- Ga2 Li1 Na1 Se4 in C222_1: PET-OMat-S (machine-learned potential) K0 27 GPa
- B3 MgO: DFT (r2SCAN) K0 129 GPa; vs experimental value: MgO (Fm-3m): bulk modulus 162 GPa (300 K)
- ordered Ge0.25Si0.75O2 in P3, under biaxial strain of -1.5% in the (0001) plane: DFT (r2SCAN) electron effective mass m* 0.60 mₑ
- Al1 As3 B1 In1 in Cm: PET-OMat-S (machine-learned potential) Voigt–Reuss–Hill shear modulus 41.78 GPa, polycrystalline Young's modulus (Hill) 104.8 GPa, Poisson's ratio (Voigt–Reuss–Hill average) 0.254, theoretical Vickers hardness (Hv, empirical model) 6.309 GPa, longitudinal sound speed in the polycrystalline material 5.121 km s⁻¹, transverse wave speed cT in a polycrystalline solid 2.941 km s⁻¹
- ordered Mg0.25Zn0.75O in P3m1, under biaxial strain of +2% in the (0001) plane: DFT-PBEsol minimum optical phonon frequency ω_min at the Γ point (imaginary modes negative) 72.03 cm-1
- Cd1 Te1, +3.6% strain applied along the [001] axis: DFT-PBEsol strain energy 3.464 meV atom⁻¹, uniaxial normal stress (compression negative) 0.976 GPa
- Cu1 Pt1 Te2 in P4/mmm: PET-OMat-S (machine-learned potential) K0 91 GPa
- Ni1 Pd1 in C2/m: PET-OMat-S (machine-learned potential) (remark: without LO-TO splitting) highest optical phonon frequency at Γ 250 cm-1
- In3 Sb1 Se1 Te5 in Cm: PET-OMAD-S (machine-learned potential) Voigt–Reuss–Hill shear modulus 10.36 GPa, polycrystalline Young's modulus (Hill) 28.32 GPa, Poisson's ratio (Voigt–Reuss–Hill average) 0.367, longitudinal sound speed in the polycrystalline material 2.709 km s⁻¹, transverse wave speed cT in a polycrystalline solid 1.242 km s⁻¹, elastic Debye temperature θD 135.2 K
- Li7 O6 Ta1 in R3: DFT-PBEsol K0 99 GPa
- ordered Ge1.5Si1.5N4 in C2, under biaxial strain of -2% in the (100) plane: HSE06@PBE computed bandgap energy 4.53 eV
- Nb1 P1 in Fm-3m: DFT (r2SCAN) (remark: doubtful: it includes the strain energy of another functional's geometry) heat of formation -0.65 eV atom⁻¹
- CuAu-type LiBi, at 4 GPa: CHGNet 0.3.0 (machine-learned potential) (remark: doubtful: it relaxed to a cell whose proportions differ from the given one's by over 8%) minimum optical phonon frequency ω_min at the Γ point (imaginary modes negative) 214.5 cm-1
- ReNi2Zn in Pmmm: PET-OMat-S (machine-learned potential) Voigt–Reuss–Hill shear modulus 72.90 GPa, polycrystalline Young's modulus (Hill) 194.6 GPa, Poisson's ratio (Voigt–Reuss–Hill average) 0.335, longitudinal sound speed in the polycrystalline material 4.911 km s⁻¹, transverse wave speed cT in a polycrystalline solid 2.446 km s⁻¹, elastic Debye temperature θD 351.4 K
- Hf1 Ni4 Sn1 in F-43m, under biaxial strain of +1% in the (001) plane: PET-OMAD-S (machine-learned potential) mean atomic volume 13.3 A^3/atom
- ilmenite-type MnSnO3 in R-3, +1.5% uniaxial strain along [1-100], other dimensions held: DFT-PBEsol magnetization M 0.00 Bohr magnetons per atom
- magnesite (MgCO3) in R-3c, +1.2% strain applied along the [11-20] axis: DFT-PBE static εr 7.2; vs experimental value: unstrained MgCO3 (R-3c): static permittivity 8.1 (291 K, at 200 kHz)
- ordered Sn0.25Si0.25Ge0.5 in Cm: revPBE (remark: doubtful: it includes the strain energy of another functional's geometry) heat of formation 0.09 eV atom⁻¹
- Ni5 Pd3 Si8 in Cm, +3% strain applied along the [001] axis: DFT-PBE DOS within ~0.4 eV of EF 0.326 states/eV per atom, strain energy 4.227 meV atom⁻¹, uniaxial normal stress (compression negative) 2.930 GPa
- MnRu2Al in I4/mmm, on the lattice of MnFe2Al: DFT (LDA) magnetization M 0.00 Bohr magnetons per atom
- Mg2 N4 Si1 Sn1 in I-4, under biaxial strain of -2% in the (001) plane: HSE06@PBE computed bandgap energy 3.50 eV
- ordered AlSe0.5S0.5, 2D sheet: DFT-PBEsol computed bandgap energy 1.97 eV
- Zn3CdTe4 in P63mc: DFT (LDA) electron effective mass m* 0.08 mₑ
- ordered PbS0.25Se0.75 in P4/mmm, -4.5% strain applied along the [001] axis: PET-OMat-S (machine-learned potential) mean atomic volume 28.3 A^3/atom